First-principles data

Formula & Symmetry & Functional & Remark & Result \\
\hline
SrCa4O5 & C2/m & DFT-r2SCAN & - & κ$_{lat}$ along the a axis at 300 K from the phonon Boltzmann equation in r2SCAN 7.68 W/m-K; phonon thermal conductivity along b at 300 K from r²SCAN Boltzmann transport calculations 9.58 W/m-K; κ$_{L}$ along c at 300 K (r2SCAN-BTE) 6.81 W/m-K; Λ at κ$_{cum}$/κ$_{L}$ = 0.5 (r2SCAN phonon BTE, 300 K) 32.2 nm; isotopically pure average lattice thermal conductivity at 300 K (r2SCAN, BTE) 7.76 W/m-K; r2SCAN BTE 4ph share of heat-carrying phonon scattering at T = 300 K 7.4 % \\
alpha-GaPO$_{4}$ & - & DFT-r2SCAN & - & κ$_{lat}$ along the a axis at 300 K from the phonon Boltzmann equation in r2SCAN 2.43 W/m-K; phonon thermal conductivity along b at 300 K from r²SCAN Boltzmann transport calculations 2.43 W/m-K; κ$_{L}$ along c at 300 K (r2SCAN-BTE) 4.55 W/m-K; Λ at κ$_{cum}$/κ$_{L}$ = 0.5 (r2SCAN phonon BTE, 300 K) 27.2 nm; isotopically pure average lattice thermal conductivity at 300 K (r2SCAN, BTE) 3.14 W/m-K; r2SCAN BTE 4ph share of heat-carrying phonon scattering at T = 300 K 38.7 % \\
Ba$_{3}$Ir$_{2}$O$_{9}$ & R-3c & DFT-r2SCAN & without scattering by spins & κ$_{lat}$ along the a axis at 300 K from the phonon Boltzmann equation in r2SCAN 2.05 W/m-K; phonon thermal conductivity along b at 300 K from r²SCAN Boltzmann transport calculations 2.05 W/m-K; κ$_{L}$ along c at 300 K (r2SCAN-BTE) 1.96 W/m-K; isotopically pure average lattice thermal conductivity at 300 K (r2SCAN, BTE) 2.03 W/m-K; highest principal lattice thermal conductivity (LTC) at 300 K from an r2SCAN phonon BTE calculation 2.05 W/m-K \\
HgIn$_{2}$GeAs$_{4}$ & I-42m & r²SCAN+rVV10 & without scattering by electrons; metallic, and in good metals electrons carry most of the heat; the lattice part leaves out scattering by electrons, so may be too high & κ$_{lat}$ along the a axis at 300 K from the phonon Boltzmann equation in r2SCAN 3.58 W/m-K; phonon thermal conductivity along b at 300 K from r²SCAN Boltzmann transport calculations 3.58 W/m-K; κ$_{L}$ along c at 300 K (r2SCAN-BTE) 3.40 W/m-K; isotopically pure average lattice thermal conductivity at 300 K (r2SCAN, BTE) 3.53 W/m-K; highest principal lattice thermal conductivity (LTC) at 300 K from an r2SCAN phonon BTE calculation 3.58 W/m-K \\
Y$_{2}$Te$_{3}$ & Fddd & DFT-r2SCAN & - & κ$_{lat}$ along the a axis at 300 K from the phonon Boltzmann equation in r2SCAN 2.60 W/m-K; phonon thermal conductivity along b at 300 K from r²SCAN Boltzmann transport calculations 2.78 W/m-K; κ$_{L}$ along c at 300 K (r2SCAN-BTE) 2.54 W/m-K; Λ at κ$_{cum}$/κ$_{L}$ = 0.5 (r2SCAN phonon BTE, 300 K) 70.7 nm; isotopically pure average lattice thermal conductivity at 300 K (r2SCAN, BTE) 2.66 W/m-K; r2SCAN BTE 4ph share of heat-carrying phonon scattering at T = 300 K 5.1 % \\
B20 RuSi & - & DFT-r2SCAN & - & κ$_{lat}$ along the a axis at 300 K from the phonon Boltzmann equation in r2SCAN 15.94 W/m-K; phonon thermal conductivity along b at 300 K from r²SCAN Boltzmann transport calculations 15.94 W/m-K; κ$_{L}$ along c at 300 K (r2SCAN-BTE) 15.94 W/m-K; Λ at κ$_{cum}$/κ$_{L}$ = 0.5 (r2SCAN phonon BTE, 300 K) 72.5 nm; isotopically pure average lattice thermal conductivity at 300 K (r2SCAN, BTE) 16.60 W/m-K; r2SCAN BTE 4ph share of heat-carrying phonon scattering at T = 300 K 3.6 % \\
Ga$_{4}$SiSb$_{2}$Se & I-42m & r²SCAN+rVV10 & - & κ$_{lat}$ along the a axis at 300 K from the phonon Boltzmann equation in r2SCAN 10.37 W/m-K; phonon thermal conductivity along b at 300 K from r²SCAN Boltzmann transport calculations 10.37 W/m-K; κ$_{L}$ along c at 300 K (r2SCAN-BTE) 8.88 W/m-K; Λ at κ$_{cum}$/κ$_{L}$ = 0.5 (r2SCAN phonon BTE, 300 K) 98.2 nm; isotopically pure average lattice thermal conductivity at 300 K (r2SCAN, BTE) 10.04 W/m-K; r2SCAN BTE 4ph share of heat-carrying phonon scattering at T = 300 K 11.9 % \\
ordered Cd$_{0.5}$Zn$_{0.5}$S & P-4m2 & DFT-r2SCAN & - & κ$_{lat}$ along the a axis at 300 K from the phonon Boltzmann equation in r2SCAN 14.47 W/m-K; phonon thermal conductivity along b at 300 K from r²SCAN Boltzmann transport calculations 14.47 W/m-K; κ$_{L}$ along c at 300 K (r2SCAN-BTE) 13.31 W/m-K; Λ at κ$_{cum}$/κ$_{L}$ = 0.5 (r2SCAN phonon BTE, 300 K) 166.1 nm; isotopically pure average lattice thermal conductivity at 300 K (r2SCAN, BTE) 15.02 W/m-K; r2SCAN BTE 4ph share of heat-carrying phonon scattering at T = 300 K 22.6 % \\
ordered MgGe$_{0.5}$Si$_{0.5}$N$_{2}$ & I-42m & DFT-r2SCAN & - & κ$_{lat}$ along the a axis at 300 K from the phonon Boltzmann equation in r2SCAN 85.01 W/m-K; phonon thermal conductivity along b at 300 K from r²SCAN Boltzmann transport calculations 85.01 W/m-K; κ$_{L}$ along c at 300 K (r2SCAN-BTE) 68.28 W/m-K; Λ at κ$_{cum}$/κ$_{L}$ = 0.5 (r2SCAN phonon BTE, 300 K) 181.3 nm; isotopically pure average lattice thermal conductivity at 300 K (r2SCAN, BTE) 90.60 W/m-K; r2SCAN BTE 4ph share of heat-carrying phonon scattering at T = 300 K 1.5 % \\
wurtzite-derived orthorhombic ZnSnN$_{2}$ & Pna2$_{1}$ & DFT-r2SCAN & - & κ$_{lat}$ along the a axis at 300 K from the phonon Boltzmann equation in r2SCAN 45.13 W/m-K; phonon thermal conductivity along b at 300 K from r²SCAN Boltzmann transport calculations 44.19 W/m-K; κ$_{L}$ along c at 300 K (r2SCAN-BTE) 46.81 W/m-K; Λ at κ$_{cum}$/κ$_{L}$ = 0.5 (r2SCAN phonon BTE, 300 K) 266.7 nm; isotopically pure average lattice thermal conductivity at 300 K (r2SCAN, BTE) 52.86 W/m-K; r2SCAN BTE 4ph share of heat-carrying phonon scattering at T = 300 K 5.8 % \\
MgGa$_{10}$O$_{16}$ & R3m & DFT-r2SCAN & - & κ$_{lat}$ along the a axis at 300 K from the phonon Boltzmann equation in r2SCAN 12.63 W/m-K; phonon thermal conductivity along b at 300 K from r²SCAN Boltzmann transport calculations 12.63 W/m-K; κ$_{L}$ along c at 300 K (r2SCAN-BTE) 13.63 W/m-K; Λ at κ$_{cum}$/κ$_{L}$ = 0.5 (r2SCAN phonon BTE, 300 K) 100.8 nm; isotopically pure average lattice thermal conductivity at 300 K (r2SCAN, BTE) 13.06 W/m-K; r2SCAN BTE 4ph share of heat-carrying phonon scattering at T = 300 K 3.6 % \\
CuAlGeSe$_{4}$ & I-4 & DFT-r2SCAN & - & κ$_{lat}$ along the a axis at 300 K from the phonon Boltzmann equation in r2SCAN 6.70 W/m-K; phonon thermal conductivity along b at 300 K from r²SCAN Boltzmann transport calculations 6.70 W/m-K; κ$_{L}$ along c at 300 K (r2SCAN-BTE) 7.49 W/m-K; Λ at κ$_{cum}$/κ$_{L}$ = 0.5 (r2SCAN phonon BTE, 300 K) 123.9 nm; isotopically pure average lattice thermal conductivity at 300 K (r2SCAN, BTE) 7.10 W/m-K; r2SCAN BTE 4ph share of heat-carrying phonon scattering at T = 300 K 9.2 % \\